Simulation summary

Q: What does LDA give for the Ruddlesden-Popper phase Sr4Ti3O10 with 1 Ba substituted for Sr in a cell of 2 formula units (stress-free, space group Amm2, the ideal Ruddlesden-Popper cell's axes a ≤ b) (remark: not checked against measurements; includes local shifts around the defects)?
A: The average polar displacement of Ti along a is 0.000 Å, the average Ti polar off-centering along b is 0.000 Å, the average Ti polar off-centering along c is 0.001 Å and the P_ionic from formal oxidation states is 0.4 μC/cm2.

Task: estimate the r²SCAN+rVV10 with HSE06 band edges result for ruthenium in an interstitial position (Ru_{i}) in triclinic Ge4Se3S [P-1] (an ordered alloy) (remark: a lower state may be missing).
Answer: most positive stable charge state 2 e and lowest stable charge state q -2 e

Q: What does HSE06 give for Al on Hf's site next to interstitial Cu in monoclinic HfO2 [P21/c] (charge +3, spin 1/2, about C1 symmetry, nucleus: O with 3 Hf at 2.05 to 2.14 Å, 2.53 Å from the atom with the most spin)?
A: The l = 1 component of the spin population in the atom's PAW sphere is 0.104 electrons.

Q: What does rev-vdW-DF2 give for an ordered monolayer of the silanetriol C6H8O3Si (O-H* + R-Si(OH)3 → O-Si(OH)2R* + H2O, R = phenyl) on hydroxylated rutile SnO2(110), with 4.7 terminal OH and 4.7 bridging OH per nm² (3.11 molecules per nm², 2 per cell) (remark: this kind of calculation missed its lab check; sensitive to the slab's thickness; such changes were mostly too negative; the silanes aren't cross-linked; includes a rearrangement of the surface)?
A: The work function shift ΔΦ on coating (vacuum-level step, excluding band bending) is 0.32 eV.

Task: estimate the PBEsol with a finer k-mesh on r²SCAN+rVV10 geometries result for a wurtzite Al0.67Sc0.33N(0001) capacitor with short-circuited Pt(111) electrodes (8 cation planes thick, ordered alloy with zigzag chains of the rarer cation, fcc Pt strained to fit the film, single domain, with 1/3 O added for each outermost cation at its top interface, polarized toward the top interface) (remark: not checked against measurements; an interface reacted; includes any change in the interface's reconstruction).
Answer: formation energy of the O-rich interface from the stoichiometric one, referenced to O2 at 0 K without correction -2.93 eV per O added

Q: What does r²SCAN+rVV10//rev-vdW-DF2 give for the reaction Cu(P(CH3)3)(acac)* + H* → Cu(P(CH3)3)* + Hacac* on Al/Cu-terminated θ-CuAl2(101) (Hacac: acetylacetone (enol), acac: acetylacetonate) (remark: this method puts whole depositions too far uphill)?
A: The ΔE_r (each adsorbed species calculated separately) is -0.11 eV.

Q: What does RPBE on rescaled rev-vdW-DF2 geometries give for a single niobium solute atom on a substitutional site 1.2 Å below the (110) surface of rhodium (remark: the same calculation in rev-vdW-DF2 missed its lab check on pure metals)?
A: The E_f(Nb_Rh) with respect to solid Nb and Rh is -2.10 eV and the impurity segregation energy, E(this site) − E(same site type 5.2 Å deep) is -0.22 eV.

Task: estimate the rev-vdW-DF2 result for the band of the bend of NH bonded to two Si (mixed with the antisymmetric Si-N stretch of NH bonded to two Si; the 2nd highest in wavenumber of 3 such; one mode per cell) at the reacting site after the step N-H* + HfBr4 → N-HfBr3* + HBr on β-Si3N4(0001) functionalized with NH2 at 6.0/nm² and NH at 6.0/nm² (1.5 nm² cell) (remark: not checked against measurements; the product may have lower forms).
Answer: infrared intensity per cell for polarization perpendicular to the surface 11 km/mol

Q: What does HSE06 on r²SCAN geometries give for InAs (space group F-43m) doped with 5.6×10²⁰ cm⁻³ Sn occupying 3.12% of the As sublattice (periodic array of neutral dopants, at the undoped r2SCAN+rVV10 lattice, no spin-orbit coupling) (remark: not checked against measurements; the mass is rough, as the band is strongly mixed)?
A: The zone-folding-corrected Fermi velocity ratio v_F(doped)/v_F(undoped band) is 1.01.

Q: What does ωB97M-V/SMD//B3LYP-D4 give for the third intermediate in the aqueous cleavage of the Si-N bond of Si(OSiH3)(NH2)2-NHSiH3 (a cluster model of silicon oxynitride) by water (helped by NH3) (3 further explicit waters, etchant at 1 mol/L, associative path; at this point: adduct)?
A: The Si-N WBO (bond to leaving group) is 0.75, the IAO charge on the central Si atom is 1.75 e and the intrinsic atomic orbital (IAO) charge of the departing nitrogen is -1.18 e.

Task: estimate the r2SCAN result for an In atom (bonded to 5 O; 3.18 Å from the defect) at interstitial H (charge +1; as a hydroxyl; nearest metals Zn at 2.4 Å, Zn at 2.5 Å, Zn at 2.5 Å, Zn at 2.7 Å and In at 3.2 Å) in amorphous In-Ga-Zn oxide (In:Ga:Zn = 1:1:4) (remark: not checked against measurements; a learned potential made the glass; without the cell's charged background, about 0.2 eV higher per unit of positive charge; with the core hole its sign may differ).
Answer: initial-state indium 1s core-electron binding energy minus its mean value in the film without defects -0.07 eV and In 1s binding energy shift in the initial-state approximation, relative to the same atom without the defect 0.13 eV

Q: What does r2SCAN give for an In atom (bonded to 6 O; 3.10 Å from the defect) at interstitial H (charge +1; as a hydroxyl; nearest metals In at 2.4 Å, In at 2.6 Å, Ga at 2.8 Å, In at 2.8 Å and In at 3.0 Å) in amorphous In-Ga mixed oxide with a molar In-to-Ga ratio of 3:1 (remark: not checked against measurements; a learned potential made the glass; includes a lasting rearrangement of the glass; without the cell's charged background, about 0.2 eV higher per unit of positive charge; with the core hole its sign may differ)?
A: The initial-state indium 1s core-electron binding energy minus its mean value in the film without defects is 0.08 eV and the In 1s binding energy shift in the initial-state approximation, relative to the same atom without the defect is 0.07 eV.

Task: estimate the r²SCAN+rVV10//rev-vdW-DF2 result for the reaction Ru(acac)2(CO)2* + O* → Ru(acac)(CO)2* + CH3C(O)2CHC(CH3)O* on Ru(10-11) (acac: acetylacetonate) (remark: the same calculation in rev-vdW-DF2 missed its lab check; the saddle is only one stage's, and another may be higher; the barrier may be far too high, as the path may not begin at the reactant's lowest pose; DFT didn't follow the whole path).
Answer: activation barrier with respect to the separately adsorbed reactants 2.10 eV

Q: What does r2SCAN give for an O atom (bonded to 1 Ga and 2 Zn; 3.21 Å from the defect) (the higher in coupling of 2 such) at two interstitial H from a split H2 (charge 0; as one H on metal and a hydroxyl; the metals nearest to either H are Zn at 1.7 Å, Zn at 1.7 Å, Zn at 2.3 Å, Ga at 2.4 Å and Ga at 2.6 Å) in amorphous InGaZnO4 of low density (5.53 g/cm³) (remark: such values missed their lab check; a learned potential made the glass)?
A: The electric quadrupole coupling constant C_Q of the O-17 nucleus is 5.66 MHz and the quadrupolar asymmetry parameter η_Q is 0.44.

Task: estimate the rev-vdW-DF2//r²SCAN+rVV10 result for the etch step (*NH)(*O)SiF2 + HF(g) + NH3(g) → (*NH)SiF3 + *OH + NH3(g) (HF breaking the Si-O back bond, with NH3 as the proton's relay; once the site has reacted with 1 HF) on amorphous Si2N2O with surface concentrations [NH2] = 1.7 nm⁻², [OH] = 3.4 nm⁻² and [NH] = 3.4 nm⁻² (at the Si that starts bonded to F at 1.58, F at 1.60, O at 1.62 and N at 1.68 Å, whose 1.62 Å bond breaks, 1.18 nm² cell) (remark: r2SCAN+rVV10 missed its lab check on barriers; a higher saddle may lie on the way; its edge-sharing tetrahedra may be unusually reactive; one patch of a glass that a learned potential made; one site of one small amorphous model; the surface is metastable, as it has a lower form).
Answer: ΔE‡ measured from the separated reactants 0.07 eV and reverse barrier height measured from the adsorbed product state 0.73 eV

Task: estimate the ωB97M-V//r²SCAN+rVV10 result for the reaction H2O(g) → OH* + H* (dissociative adsorption; OH goes to the In atom and H to the Sb atom) at two bonded surface atoms (bare In and bare Sb) on clean InSb(110) (1.80 nm² cell) (remark: not checked against measurements).
Answer: E_ads before reaction (negative = bound) -0.73 eV and reaction energy relative to the separated reactants 0.39 eV

Q: What does RPBE at r²SCAN's lattice give for a pair made of fluorine replacing oxygen and silicon replacing lanthanum (F_{O}–Si_{La}) in hexagonal La2O3 [P-3m1] (charge 0, at a 4-fold site of O, C1 but nearly Cs symmetry, local vibrational mode: the 2nd highest of 2) (remark: its lab check passed, but had no case like this)?
A: The harmonic frequency is 631 cm-1.

Q: What does PBEsol on HSE06 geometries give for a pair made of oxygen replacing phosphorus and hydrogen in an interstitial position (O_{P}–H_{i}) in ZB InP (charge +1, spin 1/2, about C3v symmetry, nucleus: O with 1 H at 0.99 Å and 3 In at 2.39 to 2.41 Å, part of the defect, 0.99 Å from the atom with the most spin) (remark: this charge is never the stable one)?
A: The Fermi contact hyperfine coupling a_iso of ¹⁷O is -128 MHz, the A_dip(¹⁷O) (A∥ = A_iso + 2A_dip) is -7.17 MHz, the electric quadrupole interaction constant eQV_zz/h of O-17 is -3.70 MHz and the net unpaired spin inside the atomic Voronoi polyhedron is 0.058 electrons.

Q: What does HSE06-D3(BJ)//r²SCAN+rVV10 give for the reaction C2H5* + H* → C2H6(g) (recombinative desorption) at two bonded surface atoms (Al-C2H5 and N-H) on otherwise clean AlN(11-20) (1.07 nm² cell) (remark: its k-points omit Γ, so the gap may be too wide)?
A: The slab LUMO energy relative to vacuum after the reaction step (any gaseous product removed) is -1.80 eV.

Q: What does r2SCAN give for an O atom (neighbours Ga at 1.82 Å (which has 4 O), In at 2.25 Å (6 O), In at 2.31 Å (6 O), In at 2.39 Å (6 O); 2.19 Å from the defect) at an O vacancy (charge +2; the missing O was bonded to 2 In and 1 Ga; nearest metals In at 2.0 Å, In at 2.3 Å, Ga at 2.5 Å, In at 3.1 Å and In at 3.4 Å) in amorphous In-Ga-Zn oxide (In:Ga:Zn = 2:1:1) (remark: not checked against measurements; a learned potential made the glass; includes a lasting rearrangement of the glass; without the cell's charged background, about 0.2 eV higher per unit of positive charge; with the core hole its sign may differ)?
A: The initial-state oxygen 1s core-electron binding energy minus its mean value in the film without defects is 0.74 eV and the O 1s binding energy shift in the initial-state approximation, relative to the same atom without the defect is 0.59 eV.

Q: What does r2SCAN give for an O atom (bonded to 3 In; to 4 In without the defect; 2.90 Å from the defect) at an O vacancy with one H 2.1 Å away (charge -1; as H on metal; the missing O was bonded to 2 In and 2 Zn; the metals nearest to the vacant site are Zn at 1.7 Å, In at 2.0 Å, Zn at 2.3 Å, In at 2.6 Å and Zn at 2.6 Å) in amorphous In-Zn mixed oxide with a molar In-to-Zn ratio of 1:3 (remark: not checked against measurements; a learned potential made the glass; it may ionize in a larger cell; metals trap two of the electrons, and in HSE06 such forms are almost never as stable as charge +1; without the cell's charged background, about 0.2 eV higher per unit of positive charge; with the core hole its sign may differ)?
A: The initial-state oxygen 1s core-electron binding energy minus its mean value in the film without defects is -0.01 eV and the O 1s binding energy shift in the initial-state approximation, relative to the same atom without the defect is -0.03 eV.

Task: estimate the r²SCAN+rVV10 result for a surface O atom (bonded to H and Ta, and to Al of the adsorbate; 1.0 Å below the adsorbate-free surface's top heavy atom) beside the adsorbed product of the step O-AlMe(OiPr)* + H2O → O-Al(OH)(OiPr)* + CH4 (earlier: AlMe2(OiPr) monomer binds at O-H and loses Me as CH4) on a-Ta2O5 functionalized with OH at 4.7 groups/nm² (coverage 0.79 per nm²) (remark: one small patch, and a learned potential made the glass; the surface is metastable, as it has a lower form; the product may have lower forms).
Answer: O–H bond length 0.97 Å, O–Ta bond length 2.15 Å and distance from surface O to the bonded Al atom of the adsorbate 1.82 Å

Task: estimate the r2SCAN result for an O atom (bonded to 1 In and 3 Zn; 2.84 Å from the defect) at an O vacancy holding one H (charge -1; as H on metal; the missing O was bonded to 2 In and 2 Zn; nearest metals Zn at 1.5 Å, In at 1.7 Å, Zn at 2.1 Å, In at 2.5 Å and In at 3.5 Å) in amorphous indium gallium zinc oxide with an atomic ratio of In:Ga:Zn = 2:1:3 (remark: not checked against measurements; a learned potential made the glass; it may ionize in a larger cell; metals trap two of the electrons, and in HSE06 such forms are almost never as stable as charge +1; without the cell's charged background, about 0.2 eV higher per unit of positive charge; with the core hole its sign may differ).
Answer: initial-state oxygen 1s core-electron binding energy minus its mean value in the film without defects 0.20 eV and O 1s binding energy shift in the initial-state approximation, relative to the same atom without the defect -0.21 eV

Q: What does CCSD(T)//ωB97X-D3(BJ) give for the gas-phase dissociative ionization e⁻ + Mg(NHMe)(NEtMe) → Mg(NHMe)⁺ + NEtMe + 2 e⁻ (remark: not checked against measurements)?
A: The minimum energy thermochemically required for the reaction at 0 K is 10.05 eV.